DFT-r2SCAN predicts that orthorhombic intermetallic MnPd₂Zn (Pmmm) has a calculated band gap of 0.0 eV.
DFT-HSE06 gives tetragonal silver palladium fluoride Ag₄PdF₅ (I4/m) a calculated band gap of 0.0 eV.
DFT-r2SCAN gives tetragonal intermetallic YTaFe₂ (P4/mmm) a calculated band gap of 0.0 eV.
DFT-HSE06 predicts that monoclinic aluminum sulfide Al₂S₃ (C2/m) has a calculated band gap of 2.5 eV. In experiments on Al2S3 (wurtzite), the band gap is 4.1 eV (298 K).
DFT-HSE06 predicts that monoclinic InTaOBr₂Cl₂ (C2) has a calculated band gap of 2.0 eV.
DFT-HSE06 gives rhombohedral lithium gadolinium oxide Li₈GdO₆ (R3̄) a calculated band gap of 0.0 eV.
DFT-HSE06 predicts that rhombohedral Sr₂NH (R3̄m) has a calculated band gap of 2.7 eV.
DFT-r2SCAN gives monoclinic NaAl(SeO₄)₂ (C2/m) a calculated band gap of 4.0 eV.
DFT-HSE06 gives RbKCo2Se4 (C2) a calculated band gap of 0.0 eV.
DFT-r2SCAN gives monoclinic intermetallic La₂Zn₃In₂ (C2/m) a calculated band gap of 0.0 eV.
DFT-HSE06 gives orthorhombic cadmium phosphide CdP₃ (Pmmn) a calculated band gap of 0.0 eV.
DFT-HSE06 gives orthorhombic intermetallic Ni₃Pt₁₃ (Amm2) a calculated band gap of 0.0 eV.
DFT-HSE06 predicts that AcCu2GaS4 (I222) has a calculated band gap of 1.6 eV.
DFT-HSE06 gives orthorhombic lithium radium arsenide Li₄Ra₃As₄ (Immm) a calculated band gap of 0.7 eV.
DFT-HSE06 gives C16H13N3O2 (P-1) a calculated band gap of 2.8 eV.
DFT-HSE06 predicts that CdTh2N2Se2 (P42/nmc) has a calculated band gap of 2.4 eV.